DFT results

rhombohedral ordered In₀.₇₅Ga₀.₂₅Se [R3m] (+1% isotropic strain within the (0001) plane) was studied in rev-vdW-DF2, where its energy relative to the unstrained structure equals 1.234 meV/atom and its half-trace of the in-plane stress tensor (compression negative) equals 0.706 GPa.
SrN6 [P21/m] (+0.5% uniaxial strain along [100]) was studied in PET-OMAD-S (machine-learned potential), where its energy relative to the unstrained structure equals 0.075 meV/atom and its longitudinal stress in uniaxial tension (+) or compression (−) equals 0.346 GPa.